DFT results

(111) face of silicon with one chlorine atom bonded to each outermost atom, recoil ejection of Cl from the surface, outward normal impulse on an outermost chlorine atom bound to 1 surface silicon atom, 1.15 nm² simulation cell at 0 K by r2SCAN → length of the Cl-Si bond anchoring it to the surface prior to recoil 2.06 Å, pre-recoil Bader charge QB of the Cl that receives the kick -0.72 e
α-cristobalite SiO2(101) at a coverage of 4.9 Cl/nm², recoil ejection of Cl from the surface, outward normal impulse on an outermost chlorine atom bound to 1 surface silicon atom, 1.63 nm² simulation cell at 0 K by r2SCAN → length of the Cl-Si bond anchoring it to the surface prior to recoil 2.01 Å, pre-recoil Bader charge QB of the Cl that receives the kick -0.75 e, pre-recoil average Bader net charge of the silicon atoms bonded to it 3.17 e